Formula & Space group & System & Functional & Remark & net magnetization [μ_B/atom] & lab value \\
\hline
CoCu$_2$F$_7$In & Imma, no. 74 & - & PBE+U & - & 0.3 & - \\
Co$_4$Fe$_5$Pd & P4/mmm, no. 123 & - & LDA & - & 2.0 & - \\
L11 CoPt & - & - & optB88-vdW & - & 1.1 & CoPt (tetragonal, P4/mmm): saturation moment per atom = 1.18 μB (low temperature) \\
Cr$_5$O$_8$Tl & Pmna, no. 53 & - & PBE+U & - & 1.2 & - \\
α-Co & - & (0001) in-plane biaxial strain of -4.5% & PBE & - & 1.6 & unstrained Co (P63/mmc): saturation moment per atom = 1.74 μB \\
Eu$_2$In$_4$SnSr & Cmcm, no. 63 & - & PBE+U & - & 1.8 & - \\
Ru4SiGe & P-6m2 & - & PBE & - & 0.3 & - \\
RuIr2TaO8 & Cmm2 & - & PBE+U & - & 0.1 & - \\
Heusler GeMnNi$_2$ & Fm-3m, no. 225 & uniaxially strained by -1.5% along [001] & PBE & - & 1.0 & - \\
RuCo2Cu & C2/m & +3.6% uniaxial strain along [010] & LDA & not the ground state & 0.4 & - \\
BaF$_5$Fe & P2$_1$2$_1$2$_1$, no. 19 & - & PBE+U & - & 0.0 & - \\
Mn & Im-3m, no. 229 & - & PBEsol & - & 0.7 & - \\